Simulation summary

amorphous GeSe network, reaction Ge-Ge + H2 → Ge-H + H-Ge of one molecule with one Ge-Ge bond, at one 2.7 Å bond picked for a low transition state, with the attacked Ge bonded to 3 Se and 1 Ge, and the leaving Ge to 2 Se and 2 Ge at angles of 101°, 113° and 127° to the bond, in the product; r2SCAN+rVV10 (remark: a learned potential made the glass; other bonds change too); Ge···Ge separation between the attacked centre and the departing atom 4.38 Å; d(Ge–H) between the attacked atom and the attacking atom from the molecule 1.55 Å; H–H separation between the attacking and transferring atoms of the molecule 1.34 Å; leaving Ge–transferred H separation 1.56 Å